compound & space group & system & theory & remark & shortest distance from In to the nearest In [Å] & shortest distance from In to the nearest Al [Å] & shortest distance from Al to the nearest Al [Å] \\
\hline
Al & #225 & randomly distributed substitutional In on Al sites, defect-to-lattice-site ratio 25.0:100 & PBEsol & a cell changed shape, which a film might not allow & 2.90 & 2.85 & 2.68 \\